Computed values

At the PET-OMAD-S (machine-learned potential) level, V3WAl2C2 in P3m1 shows a Hill shear modulus of 118.2 GPa, a VRH-averaged elastic modulus E of 290.3 GPa, an elastic modulus C11 of 315.2 GPa, an elastic modulus C12 of 95.39 GPa, an elastic modulus C13 of 112.3 GPa and an elastic modulus C33 of 328.3 GPa.